Cr3Ta4 (P6/mmm, No. 191)
functional: r2SCAN meta-GGA
density: 13.51 g/cc
energy above the convex hull of competing phases: 71 meV/atom
atomization energy per atom: 5.98 eV per atom
N(E_F): 0.71 per eV per atom